Simulation summary

compound  symmetry  theory  remark  enthalpy of mixing ΔH_mix from the Cmmm end members Sr3CaO4 and Sr3CaS4 [meV atom⁻¹]
orthorhombic CaSr3S2O2  #65  DFT-HSE06  doubtful: it includes the strain energy of another functional's geometry  281.4
orthorhombic CaSr3SO3  #38  DFT-r2SCAN  doubtful: the cell and its end members may not have kept one structure  125.2